Simulation summary

PBEsol predicts that Ga5Si (space group P-62m) has a lowest ω_opt(Γ) (< 0 if imaginary) of 32.33 cm-1.

EAM (force field) gives AlCo3W2 (space group Cmmm) (-3.6% biaxial strain in the (001) plane) (remark: doubtful: it relaxed to a cell whose proportions differ from the given one's by over 8%) a lowest ω_opt(Γ) (< 0 if imaginary) of 64.97 cm-1.

PET-OMat-S (machine-learned potential) gives SnCa6S8 (space group Fm-3m) a lowest ω_opt(Γ) (< 0 if imaginary) of 94.32 cm-1.

PBEsol gives In4PAsSb2 (space group Pmm2) (+1% biaxial strain in the (001) plane) a lowest ω_opt(Γ) (< 0 if imaginary) of 34.21 cm-1.

PBEsol predicts that Pt2PdSb2 (space group R-3m) (-2% uniaxial strain along [1-100]) has a lowest ω_opt(Γ) (< 0 if imaginary) of 74.58 cm-1.

PBEsol gives Pb3O4 (space group Pbam) (+0.75% biaxial strain in the (100) plane) a lowest ω_opt(Γ) (< 0 if imaginary) of 30.01 cm-1, a one-third of the trace of the high-frequency dielectric tensor of 6.854 and a long-wavelength refractive index n_∞ averaged over polarisation directions of 2.618. When unstrained Pb3O4 (P42/mbc) is measured, the refractive index is 2.4 (pigment, visible light).

r²SCAN gives Al2GaIn2N5 (space group R3m) (-1% uniaxial strain along [1-100]) a lowest ω_opt(Γ) (< 0 if imaginary) of 61.80 cm-1.

r²SCAN gives GaPd7 (space group Fm-3m) (on the lattice of Pd7Sn) a lowest ω_opt(Γ) (< 0 if imaginary) of 40.41 cm-1, an electron-phonon coupling constant λ of 0.426 and an electron mean free path (EMFP) at 300 K of 4.043 nm.

BEEF-vdW predicts that GaSBr (space group Pmn21) has a lowest ω_opt(Γ) (< 0 if imaginary) of 43.68 cm-1.

rVV10 gives H (space group P63/mmc) (remark: doubtful: two programs disagree under rVV10) a lowest ω_opt(Γ) (< 0 if imaginary) of -126.8 cm-1.

MACE-MPA-0 (machine-learned potential) gives Mg4SSeTe2 (space group P3m1) a lowest ω_opt(Γ) (< 0 if imaginary) of 33.18 cm-1.

PBEsol predicts that Bi2NbTa (space group Pmm2) (-1% biaxial strain in the (010) plane) has a lowest ω_opt(Γ) (< 0 if imaginary) of 40.12 cm-1.

PET-OMAD-S (machine-learned potential) predicts that Rh2Ba2Si3Ge3 (space group C2) has a lowest ω_opt(Γ) (< 0 if imaginary) of 80.41 cm-1.

PET-OMat-S (machine-learned potential) gives BiPb6Ca3Sb2 (space group C2/m) a lowest ω_opt(Γ) (< 0 if imaginary) of 31.90 cm-1.

HSE12s predicts that NiNbSi2 (space group P4/nmm) (remark: doubtful) has a lowest ω_opt(Γ) (< 0 if imaginary) of 162.5 cm-1.

PET-OMat-S (machine-learned potential) predicts that Mg2ScGe (space group P4/mmm) has a lowest ω_opt(Γ) (< 0 if imaginary) of 136.7 cm-1.

SevenNet-l3i5 (machine-learned potential) gives Zn2LaMg2 (space group I4/mmm) (-3% biaxial strain in the (110) plane, other dimensions held) a lowest ω_opt(Γ) (< 0 if imaginary) of 64.27 cm-1.

PBEsol predicts that ZnCd3S4 (space group R3m) has a lowest ω_opt(Γ) (< 0 if imaginary) of 34.43 cm-1.

r2SCAN+D3(BJ)-ATM predicts that SnCdK2S4 (space group C2) has a lowest ω_opt(Γ) (< 0 if imaginary) of 61.66 cm-1, a one-third of the trace of the high-frequency dielectric tensor of 4.267 and a long-wavelength refractive index n_∞ averaged over polarisation directions of 2.066.

rev-vdW-DF2 gives SnSH2 (space group Cm) (on the lattice of GeSH2) a lowest ω_opt(Γ) (< 0 if imaginary) of 92.82 cm-1.

PBEsol gives Au2InSn (space group I-4m2) a lowest ω_opt(Γ) (< 0 if imaginary) of 33.91 cm-1.

PBEsol predicts that Al4InN2P3 (space group R3m) has a lowest ω_opt(Γ) (< 0 if imaginary) of 56.68 cm-1.

PET-OMat-S (machine-learned potential) gives RbMg4P2Bi (space group P4/mmm) a lowest ω_opt(Γ) (< 0 if imaginary) of 19.10 cm-1.

PET-OMAD-S (machine-learned potential) predicts that Mg2CaSe3 (space group Immm) has a lowest ω_opt(Γ) (< 0 if imaginary) of 90.02 cm-1, an isotropic average of the lattice thermal conductivity tensor at 300 K of 4.085 W/(m K) and a directionally averaged lattice thermal conductivity at 300 K without isotope scattering of 4.156 W/(m K).